Calculated properties

## stibnite antimony trisulfide, point defect F(i)
DD-RSH-CAM results
remark: a lower state may be missing; the guest may have taken a host atom's site; a further charge may be stable; this method missed its lab check
maximum stable charge state: 5 e

## cubic gold (Au) (Fm-3m, #225), isolated 0.71 nm thick (111) slab, slab of 3 atomic layers, ordered H adlayer (6.8 atoms/nm²) on the top surface
DFT (r2SCAN) results
remark: not checked against measurements; the adsorbed layer is unstable against desorbing as molecules
adsorption energy per H atom relative to ½ H2 (negative = bound, no ZPE): 0.14 eV

## sapphire (alumina), point defect Tc(Al), charge -1, spin 1/2, about C3 symmetry, nucleus: Al with 6 O at 1.81 to 1.99 Å, 3.52 Å from the atom with the most spin, mean of 3 alike
hybrid DFT (HSE06) results
remark: the isotropic part lacks core polarization
isotropic hyperfine parameter a for ²⁷Al: -1.61 MHz
b(²⁷Al) = (A∥ − A_iso)/2: 0.39 MHz

## gaseous CoHCl2, name: dichlorohydridocobalt
binary-encounter-Bethe (BEB) theory on G0W0 levels//ωB97X-D3(BJ) results
remark: not checked against measurements
maximum of the total ionization cross section σ_ion(E) for electron collisions: 10.1 Å²
peak position of the electron-impact ionization cross section: 82 eV

## MeCp adsorbed on Si-terminated HfSi(210) (axes b < c < a)
r2SCAN+rVV10//rev-vdW-DF2 results
remark: the same calculation in rev-vdW-DF2 missed its lab check
reaction energy of formation from gaseous CH4 and gaseous H2: 5.65 eV

## CFO* → CF* + O* on Ru(0001) with 9.8 × 10¹⁴ O atoms/cm² present beforehand, cell cross-section 1.02 nm^2
optB88-vdW//rev-vdW-DF2 results
remark: not checked against measurements
reaction energy for separately adsorbed reactants and products: 0.14 eV

## gaseous CoCp(CO)(py), name: carbonyl(cyclopentadienyl)(pyridine)cobalt
binary-encounter-Bethe (BEB) theory on G0W0 levels//ωB97X-D3(BJ) results
remark: not checked against measurements; a ground state's spin is unsure
total cross section for ionization by electron impact at 8 eV: 0.422 Å²
total cross section for ionization by electron impact at 10 eV: 1.45 Å²
total cross section for ionization by electron impact at 12 eV: 2.81 Å²
total cross section for ionization by electron impact at 15 eV: 5.91 Å²
total cross section for ionization by electron impact at 20 eV: 12.3 Å²
total cross section for ionization by electron impact at 30 eV: 22.2 Å²

## rutile titanium dioxide (P42/mnm, #136), H(i)-Al(Ti) pair, charge +1, spin 1/2, about C1 symmetry, nucleus: O with 2 Ti at 1.86 to 2.06 Å and 1 Al at 1.90 Å, 2.66 Å from the atom with the most spin
hybrid DFT (HSE06) results
spin-up minus spin-down p occupation in the atom's PAW sphere: 0.026 electrons

## wurtzite-phase Al0.67Sc0.33N(0001) capacitor with IrO2-terminated SrIrO3(001) top and bottom electrodes shorted together, 8 cation planes thick, ordered alloy with zigzag chains of the rarer cation, cubic perovskite SrIrO3 strained to fit the film, single domain, polarity named as it started, planes counted from the interface that the polarization points away from
r2SCAN+rVV10 results
remark: not checked against measurements; the electrode is strained by up to 5.1%; the film didn't stay uniform, so its phase and any polarization are only the starting ones; an electrode reconstructed; an interface reacted
average cation Bader charge in cation layer 1: 2.25 e
average cation Bader charge in cation layer 2: 2.22 e
average cation Bader charge in cation layer 3: 2.23 e
average cation Bader charge in cation layer 4: 2.23 e
average cation Bader charge in cation layer 5: 2.23 e
average cation Bader charge in cation layer 6: 2.23 e

## diffusion of the pair of substitutional Al and a vacancy on Si sites along the coincidence interface of tetragonal WSi2(110) with Ti-terminated TiN(111), matched at 4:9 surface cells, rotated by 0.2°, TiN strained by 1.2% and 0.4%
DFT (r2SCAN) results
remark: this method missed its lab check; an idealized interface
segregation energy referenced to the identical defect in bulk WSi2 (negative values favor segregation): -0.47 eV

## H2_ads → 2 H_ads on Mo(321) (C6H6 precoverage = 1.8 nm⁻²), cell cross-section 1.67 nm^2
RPBE//rev-vdW-DF2 results
remark: the clean surface's cell may differ in width
transition-state energy relative to that on the clean surface, both referenced to the gas phase: 0.23 eV

## germanium-I, point defect Cd(Ge), ground-state structure at each charge state q
DD-r2SCAN results
lowest diagonal component of the elastic dipole tensor in its principal axes, for charge state -1 and a Fermi level at the valence band edge (positive if it swells the crystal): 0.1 eV
elastic dipole P_mid (intermediate eigenvalue, positive for outward expansion of the crystal), charge -1, EF = VBM: 7.6 eV
largest principal elastic dipole component, q = -1, Fermi level referenced to and set at the VBM (positive sign for lattice dilation): 7.6 eV